Computed values

PBEsol + dilute-defect thermodynamics gives Zrᵢ in Al₃Zr₄ (space group P6/mmm, no. 191) (with one Al atom displaced off-site) (remark: not checked against measurements) a low-T effective defect formation energy, E_f^eff, for the on-stoichiometry crystal of 4.70 eV.